Simulation summary

Q: What does HSE06 give for V_O + H near the interface of a-SiO<sub>2</sub> on a-InGaZnO<sub>4</sub> (model 2) (5.7 Å into the amorphous SiO2 from interface 2) (remark: one site in one model; not checked against measurements)?
A: The binding energy (positive if bound) relative to interstitial H 5.0 Å into the amorphous SiO<sub>2</sub>, Fermi level at the CBM of amorphous InGaZnO<sub>4</sub> is 2.01 eV.